Calculated properties

r²SCAN+rVV10+SOC predicts that Zr₂AgAuZn₄ (space group Amm2) has an electronic density of states near the Fermi level (within about 0.4 eV) of 0.456 states/eV per atom.
r²SCAN gives a neutral Gd-on-Fe antisite in GdFe2B2 (space group I4/mmm) (25-atom cell) an electronic density of states near the Fermi level (within about 0.4 eV) of 0.586 states/eV per atom, a degree of spin polarisation around EF of -28.22 %, a total spin magnetic moment of the cell of 55.44 Bohr magnetons and a maximum site-projected spin moment of 6.858 Bohr magnetons.